Computed values

In2MgSr3 (P4/mmm)
functional: r²SCAN
atomic volume: 34.5 Å³/atom

Ni2Pd6FeMn7 (C2)
functional: r²SCAN
remark: not the ground state; doubtful: it relaxed to a cell whose proportions differ from the given one's by over 8%
atomic volume: 14.3 Å³/atom